With ωB97X-D3(BJ), we obtain for the pre-reactive complex in the gas-phase reaction of InF3 with CH3C(O)OH forming In(CH3C(O)O)F2 and HF (multiplicity = 1) an In–F distance (bond broken in the reaction) of 2.02 Å, an In–F Mayer BO (bond cleaved in the reaction) of 0.61, a H–O distance (bond broken in the reaction) of 1.03 Å, a H–O Mayer BO (bond cleaved in the reaction) of 0.82, an In–O distance (bond formed in the reaction) of 2.15 Å and an In–O Mayer BO (bond made in the reaction) of 0.43.